Rb2SnCl2F2 (#62) was studied in r2SCAN+rVV10, where its bulk elastic modulus equals 19 GPa.